- cubic PdGe (palladium monogermanide) (P213): DFT (LDA) formation enthalpy -0.39 eV atom⁻¹
- tetragonal CaCo2SiSb (I4mm): DFT-HSE06 electronic density of states near the Fermi level (within about 0.2 eV) 0.230 states/eV per atom
- LuCu4In (F-43m), +3.6% biaxial strain in the (001) plane: DFT-PBEsol lowest optical phonon frequency at Γ (imaginary shown as negative) 97.93 1/cm
- Nb2Se5 (C2/c): DFT-r2SCAN formation enthalpy -0.67 eV atom⁻¹
- MgGaTlSe2Te2 (C2): PET-MAD-S 1.6 (machine-learned potential) average volume per atom 30.7 Å3/atom
- cubic Ba2RuZnO6 (Fm-3m): DFT-r2SCAN (remark: not the ground state; without LO-TO splitting) highest optical phonon frequency at Γ 715 1/cm
- tau-manganese aluminum (P4/mmm), -0.5% uniaxial strain along [100]: DFT-HSE06 calculated energy gap 0.00 eV
- Ra2LaSbO6 (R-3), +0.75% uniaxial strain along [11-20]: HSE06+BSE refractive index n at 589 nm with electron-hole interaction 2.128